Simulation summary

Q: What does r²SCAN give for the (01-12) surface plane of Pr$_2$STe in R3m (remark: on the Pr side of (01−12), with the saddle 0.14 eV below the gas)?
A: The barrier to splitting gaseous H2 in r2SCAN is 0 eV.